Computed values

[r²SCAN] TiB2 (P6/mmm), AlB2-type structure, in shear on (10-10) along [-12-10], other stresses relaxed (remark: this method missed its lab check): ideal shear strength (first maximum of the true stress) = 64.6 GPa, ratio of ideal shear strength to shear modulus = 0.211
[r²SCAN] Ni (No. 225), fully relaxed (001)[110] shear deformation (remark: the same calculation in PBEsol missed its lab check; in PBEsol an instability sets in before the peak): ideal shear strength (first maximum of the true stress) = 19.2 GPa
[RPBE] InP (No. 216), ordered substitutional alloy with Sb occupying 1/8 of the P sites, neutral In₈P₇Sb supercell, space group F4̄3m, (111)[112̄] shear, all other stress components relaxed (remark: not checked against measurements; earlier instabilities weren't tested): ideal shear strength (first maximum of the true stress) = 3.69 GPa, engineering shear strain γm corresponding to the stress maximum = 31.5 %, relative change in theoretical shear strength compared with the undoped material = -16.3 %
[r²SCAN] Si₂Ta (No. 180), C40-type, sheared along [0001] on the (112̄0) plane, remaining stresses relaxed to zero (remark: this method missed its lab check): ideal shear strength (first maximum of the true stress) = 23.4 GPa, ratio of ideal shear strength to shear modulus = 0.155
[HSE06 on r2SCAN geometries] InSb (No. 216), fully relaxed (111)[11̄0] shear deformation (remark: the same calculation in r2SCAN missed its lab check): estimated ideal shear strength (ISS) at the peak strain from r2SCAN = 3.66 GPa
[RPBE] Al₂Cu (No. 140), C16-type, sheared along [11̄1] on the (110) plane, remaining stresses relaxed to zero (remark: the same calculation in r2SCAN missed its lab check): ideal shear strength (first maximum of the true stress) = 5.64 GPa
[r²SCAN] Co (P63/mmc), under a constant hydrostatic pressure of 4 GPa, in shear on (0001) along [1-100], other stresses relaxed, stress and strain counted from the hydrostatic state (remark: not checked against measurements; this functional wrongly puts hcp cobalt above fcc, which may make its peak early): ideal shear strength (first maximum of the true stress) = 4.12 GPa, engineering shear strain γm corresponding to the stress maximum = 8.3 %
[r²SCAN] CW (No. 187), WC-type, (112̄2)[112̄3̄] shear, other stress components relaxed (remark: this method missed its lab check): ideal shear strength (first maximum of the true stress) = 58.8 GPa, ratio of ideal shear strength to shear modulus = 0.177